DFT results

Q: What does hybrid DFT (HSE06) give for Ag on Hf's site in monoclinic HfO2 in P21/c (charge 0, spin 1/2, about C1 symmetry, nucleus: Hf with 7 O at 2.04 to 2.25 Å, 3.48 Å from the atom with the most spin) (remark: the isotropic part lacks core polarization)?
A: The smallest-magnitude principal value of the ¹⁷⁷Hf hyperfine tensor is -4.81 MHz, the intermediate-magnitude principal value of the ¹⁷⁷Hf hyperfine tensor is -5.70 MHz and the largest-magnitude principal value of the ¹⁷⁷Hf hyperfine tensor is -5.97 MHz.

Q: What does hybrid DFT (HSE06) give for a vacancy–Si defect pair (V_O–Si_Hf) in HZO (HfZrO4) in Pc (polar orthorhombic phase, Hf and Zr in alternate (001) planes, charge -1, spin 1/2, on the O site with 2 Hf and 1 Zr at a mean 2.11 Å, about C1 symmetry, nucleus: Hf with 6 O at 2.01 to 2.28 Å, 3.29 Å from the atom with the most spin) (remark: the isotropic part lacks core polarization)?
A: The smallest-magnitude principal value of the ¹⁷⁷Hf hyperfine tensor is 21.3 MHz, the intermediate-magnitude principal value of the ¹⁷⁷Hf hyperfine tensor is 22.6 MHz and the largest-magnitude principal value of the ¹⁷⁷Hf hyperfine tensor is 31.0 MHz.